compound, space group, method, result
orthorhombic FeMn3O4, No. 23, r²SCAN+U, density 4.56 g cm⁻³; formation energy ΔE_cp relative to the most competing phases 33 meV atom⁻¹
hexagonal ReMnBr6, No. 189, r²SCAN+U, density 4.71 g cm⁻³
tetragonal NiMnSi, No. 129, r²SCAN+rVV10, density 6.53 g cm⁻³; formation energy ΔE_cp relative to the most competing phases 63 meV atom⁻¹; atomisation energy per atom 4.88 eV per atom; electronic density of states at the Fermi level N(E_F) 0.24 per eV per atom
trigonal Cu3YBa6, No. 164, r2SCAN, density 4.17 g cm⁻³; atomisation energy per atom 2.89 eV per atom; electronic density of states at the Fermi level N(E_F) 0.69 per eV per atom
orthorhombic NiMgGeO4, No. 74, r²SCAN+U, density 5.05 g cm⁻³; formation energy ΔE_cp relative to the most competing phases 68 meV atom⁻¹
tetragonal PtBaF4, No. 140, PBE, density 6.21 g cm⁻³; formation energy ΔE_cp relative to the most competing phases 117 meV atom⁻¹; atomisation energy per atom 4.48 eV per atom
monoclinic Na4Si5N8, No. 5, r2SCAN, density 3.09 g cm⁻³; formation energy ΔE_cp relative to the most competing phases 39 meV atom⁻¹; atomisation energy per atom 4.93 eV per atom
monoclinic Zr2MnNaF11, No. 12, r²SCAN+U, density 3.53 g cm⁻³; formation energy ΔE_cp relative to the most competing phases -5 meV atom⁻¹